Calculated properties

At the r²SCAN+U level, Ca$_3$CoIrO$_6$ (#15) shows a total magnetic moment per atom of 0.00 Bohr magnetons per atom. At the DFT (r2SCAN) level, Cr$_4$CuMnS$_8$ (#216) shows a total magnetic moment per atom of 1.14 Bohr magnetons per atom. At the r²SCAN+U level, mullite-type Bi$_2$Fe$_4$O$_9$ shows a total magnetic moment per atom of 0.00 Bohr magnetons per atom. According to DFT (r2SCAN), CaCu$_3$Ge$_4$O$_{12}$ (#204) has a total magnetic moment per atom of 0.15 Bohr magnetons per atom. According to r²SCAN+U, CoCuO$_8$P$_2$ (#11) has a total magnetic moment per atom of 0.00 Bohr magnetons per atom. At the r²SCAN+U level, CaFeV(P2O7)2 (P1) shows a total magnetic moment per atom of 0.14 Bohr magnetons per atom. According to r²SCAN+U, ZnNi9O10 (P-1) has a total magnetic moment per atom of 0.00 Bohr magnetons per atom. At the r²SCAN+U level, AlFeO$_5$P (#14) shows a total magnetic moment per atom of 0.00 Bohr magnetons per atom.